Within HSE06, substitutional gallium on the carbon site (site 1 of 2) in K3ReC4N4O2 [P-1] (1 of 8 replaced) is found to have a calculated gap between filled and empty levels of 2.351 eV, a net spin moment of the cell of 1 μB and a largest spin moment on one atom of 0.649 μB.

Within PBEsol, substitutional selenium on the sulfur site in PdS [P42/mmc] (x_Se = 2.78%) is found to have a calculated gap between filled and empty levels of 0.000 eV.

Pt3BSi8P6 [P1] (distant pair) was studied in HSE06, where its calculated gap between filled and empty levels equals 0.000 eV.

A neutral vacant bismuth site in LiBaBi [P4/nmm] (24-site supercell) was studied in HSE06, where its calculated gap between filled and empty levels equals 0.000 eV.

Within WC, Au substituting for Ge in HfGeO4 [I41/a] (1 in 4) is found to have a calculated gap between filled and empty levels of 0.476 eV.

Within HSE06, Pd substituting for Si in β-MoSi2 [P6222] (1 in 18) is found to have a calculated gap between filled and empty levels of 0.000 eV.

Within r2SCAN, a neutral vacant phosphorus site (site 3 of 3) in Ga7P3As2Sb2 [Cm] (42-site supercell) is found to have a calculated gap between filled and empty levels of 0.000 eV.

Within r2SCAN, a neutral vacant indium site (site 6 of 6) in ordered InAs0.5Sb0.5 [Pm] (24-site supercell) is found to have a calculated gap between filled and empty levels of 0.000 eV.

Within LDA, a neutral P-on-Sb antisite (next to 4 Ga) in Ga3AlP2Sb2 [Pm] (32-atom cell) is found to have a calculated gap between filled and empty levels of 0.060 eV.

A neutral vacant bismuth site in BiSO [I4/mmm] (30-site supercell) was studied in r2SCAN, where its calculated gap between filled and empty levels equals 0.000 eV.

Sb substituting for Se in SrSeO3 [Pnma] (25% Sb) was studied in WC, where its calculated gap between filled and empty levels equals 0.000 eV.

Within PBEsol+D3, substitutional gold on the zinc site in Zn2Sn2As3Sb [C2] (1 of 8 replaced) is found to have a calculated gap between filled and empty levels of 0.000 eV.

Substitutional zinc on the silver site in Ag2PtF6 [R-3] (1 of 8 replaced) was studied in DD-r2SCANH (remark: doubtful: the k-mesh, or the interpolation on it, may be too coarse), where its calculated gap between filled and empty levels equals 0.617 eV.

Within DD-RSH-CAM, a neutral vacant vanadium site in Sr3VN3 [Cmcm] (28-site supercell) (remark: doubtful: the moment doesn't fit the electron count, so bands are partly filled on this k-mesh) is found to have a calculated gap between filled and empty levels of 0.000 eV, a net spin moment of the cell of 2 μB and a largest spin moment on one atom of 0.711 μB.

Neutral lithium on the niobium site in LiNbTe2 [P63/mmc] (32-site supercell) was studied in r2SCAN, where its calculated gap between filled and empty levels equals 0.000 eV.

Within DD-r2SCANH, a neutral Li interstitial in K2PdO2 [Cmc21] (30-atom cell) is found to have a calculated gap between filled and empty levels of 2.766 eV, a net spin moment of the cell of 1 μB and a largest spin moment on one atom of 0.760 μB.

Sb substituting for S in Rb2Cu2STe [Amm2] (1 in 6) was studied in DD-r2SCANH, where its calculated gap between filled and empty levels equals 2.027 eV, its net spin moment of the cell equals 1 μB and its largest spin moment on one atom equals 0.463 μB.

Within HSE06, Cl substituting for S (site 1 of 3) in La3NiInS7 [P63] (1 in 14) (remark: not the ground state) is found to have a calculated gap between filled and empty levels of 1.199 eV, a net spin moment of the cell of 3 μB and a largest spin moment on one atom of 1.515 μB.

Within r2SCAN, Mo substituting for Y in M-YTaO4 [C2/c] (1 in 8) is found to have a calculated gap between filled and empty levels of 2.039 eV.

Substitutional indium on the titanium site in Rb2Cu2TiS4 [P42/mcm] (1 of 4 replaced) was studied in r2SCAN, where its calculated gap between filled and empty levels equals 0.000 eV.

Within LDA, a gold substitutional in hexagonal diamond Si (1 of 48 replaced) is found to have a calculated gap between filled and empty levels of 0.000 eV.

Within SOGGA, a neutral vacant tellurium site (next to 3 Mo) in WMoSe2Te2 [Pmm2] (24-site supercell) is found to have a calculated gap between filled and empty levels of 0.073 eV.

A neutral Li interstitial in In4As3Sb [Pmm2] (32-atom cell) was studied in r2SCAN, where its calculated gap between filled and empty levels equals 0.000 eV.

Within LDA, a neutral vacant silicon site (site 3 of 7) in Ge5Si7 [Pm] (24-site supercell) is found to have a calculated gap between filled and empty levels of 0.000 eV.